First-principles data

At the rev-vdW-DF2 level, the reaction CH2CHCCH* → CHCHCCH* + H* on Co/Si-terminated CoSi2(110) (remark: not checked against measurements) shows a ΔEr (each adsorbed species calculated separately) of -0.10 eV.
At the ωB97M-V//ωB97X-D3(BJ) level, gaseous TaF3(NHtBu) (name: (tert-butylamido)trifluorotantalum) (remark: not checked against measurements) shows an IP_ad of 6.27 eV.
According to rev-vdW-DF2, interstitial hydrogen just below the aluminum-terminated (100) surface of RuAl (1.4 H atoms/nm², most stable site up to 2.15 Å deep) (remark: has an imaginary mode, so a lower structure may lie near) has an imaginary vibrational frequency of H in the fixed host (lowest of three modes) of 165 cm⁻¹, an imaginary vibrational frequency of H in the fixed host (middle of three modes) of 111 cm⁻¹ and a H vibrational frequency (highest of three modes, frozen lattice) of 2066 cm⁻¹.
According to r2SCAN+rVV10, one H2O molecule in a-Si:H (10% H, H12Si108 cell) (at one cell's lowest site, centred 2.66 Å from the nearest atom of the undisturbed glass, closest contact H to H 1.77 Å, at rest) (remark: a learned potential made the glass; bonds of the glass change; for the intact gas, which may also react with the glass) has a harmonic wavenumber ν̃ of the highest-frequency guest mode in a rigid glass matrix of 3500 cm⁻¹, a 2nd highest harmonic eigenfrequency of the guest with the glass immobilised of 3370 cm⁻¹, a 3rd highest guest harmonic frequency in the frozen-host approximation of 1560 cm⁻¹, a 4th highest guest harmonic frequency in the frozen-host approximation of 770 cm⁻¹, a 5th highest guest harmonic frequency in the frozen-host approximation of 620 cm⁻¹ and a 6th highest guest harmonic frequency in the frozen-host approximation of 300 cm⁻¹.